Task: estimate the hybrid DFT (HSE06) result for O_i point defect near the SiO2-on-Si3N4 interface (site in a-Si3N4 at 2.9 Å from interface no. 1, coordinated by 2 Si in the +1 state and by 2 Si in the -2 state) (remark: one site in one model; the glass itself may hold the carrier; includes a wider rearrangement of the stack; this method missed its lab check).
Answer: (+1/0) charge transition level above the a-Si3N4 VBM 0.48 eV, energy from the +1/0 transition level up to the amorphous Si3N4 CBM 3.96 eV, (+1/0) charge transition level above the a-SiO2 VBM 2.90 eV and energy from the +1/0 transition level up to the amorphous SiO2 CBM 4.57 eV